interstitial N atom beneath the Mo(110) surface, least tightly bound of 6 adsorbed N per cell (10.7 per nm²), incorporated at its most favorable site up to 2.15 Å into the slab, with the others kept on the surface by rev-vdW-DF2 (remark: this method missed its lab check on pure metals) → energy relative to adsorbed N -0.36 eV
N at a subsurface interstitial site of Al-terminated θ-CuAl2(001), least tightly bound of 4 adsorbed N per cell (5.5 per nm²), incorporated at its most favorable site up to 2.15 Å into the slab, with the others kept on the surface by r²SCAN+rVV10 on rescaled rev-vdW-DF2 geometries (remark: the same calculation in rev-vdW-DF2 missed its lab check on pure metals; a whole plane shifted sideways, so it may depend on the slab's size) → energy relative to adsorbed N 0.91 eV